First-principles data

| crystal | symmetry | system | functional | remark | result |
|---|---|---|---|---|---|
| HfRuIrAl | F-43m | +1% uniaxial strain along [111] | QSGW | - | computed smallest direct gap 0.354 eV |
| La<sub>6</sub>CuNi<sub>3</sub> intermetallic | Amm2, orthorhombic | - | DFT (PBEsol) | - | density of states within about 0.4 eV of the Fermi level 1.150 states/eV per atom; highest zone-centre vibration of the computed cell 122.1 cm⁻¹ |
| Ti<sub>6</sub>CuSn<sub>2</sub> intermetallic | P-62m, hexagonal | - | BEEF-vdW | - | formation energy -0.2 eV/atom |
| Bi2AsSeS | C2/m | - | PBEsol+SOC | doubtful: it includes the strain energy of another functional's geometry | formation energy -0.2 eV/atom |